{"formula": "Al3InAs4", "sg": "P-43m, No. 215", "case": "Zr at the Al position, atomically ordered alloy, each species in equilibrium with its pure elemental phase", "xc": "r2SCAN with HSE06 band edges", "remark": "not checked against measurements", "defect formation enthalpy with the Fermi energy at midgap [eV]": 0.61, "most stable charge state with the Fermi level at midgap [e]": 1}
{"formula": "copper iodide", "sg": "F-43m, No. 216", "case": "stretched along [111], otherwise unconstrained", "xc": "HSE06 on r2SCAN geometries", "remark": "on a coarse k-mesh that may miss the band edges", "Eg at the highest stress reached with r2SCAN [eV]": 2.11}
{"formula": "wurtzite gallium nitride", "case": "Ag at the Ga position, charge +1, spin 3/2, about C3v symmetry, nucleus: Ga with 4 N at 1.93 to 1.96 Å, 3.24 Å from the atom with the most spin, mean of 3 alike", "xc": "r2SCAN on HSE06 geometries", "remark": "the isotropic part lacks core polarization; in a test radical the isotropic part was over 25% off the all-electron value", "⁶⁹Ga isotropic hyperfine coupling [MHz]": -24.0, "⁶⁹Ga anisotropic hyperfine parameter b (A∥ = a + 2b) [MHz]": 0.75}
{"formula": "clean rutile TiO2 (110) surface", "case": "ordered monolayer of the phosphonic acid C12H11O3P (R-PO(OH)2 → RPO3H* + H*, R = biphenyl-4-yl, H* on a surface anion), coverage 2.61 molecules nm⁻², 1 per surface cell", "xc": "r2SCAN+rVV10 on rev-vdW-DF2 geometries", "remark": "this kind of calculation missed its lab check; sensitive to the slab's thickness; such changes were mostly too negative", "vacuum level shift ΔE_vac on coating, excluding band bending [eV]": -1.23}